pair of bare Mo(110) and, as its reference, amorphous SiO2 with 4.1 OH/nm², initial uptake of bis(tert-butylimido)bis(dimethylamido)molybdenum after the inhibitor acetylacetone (enol) (100 Pa; a full layer wherever it stays), precursor partial pressure 10 Pa | transition-state theory on rev-vdW-DF2//r2SCAN+rVV10 (no better than guessing on published processes) (remark: this method missed its lab check on sticking probabilities; first steps on ideal surfaces, not a film's selectivity; one patch of a glass that a learned potential made; the slab has a lower form; this approach missed its lab check on selectivity; uptake on Mo(110) may be too low; uptake on SiO2 may be too high) | log10(R_Mo(110)/R_SiO2) for uptake at 150 °C -57.7 | log10(R_Mo(110)/R_SiO2) for uptake at 250 °C -48.6 | log10(R_Mo(110)/R_SiO2) for uptake at 350 °C -42.4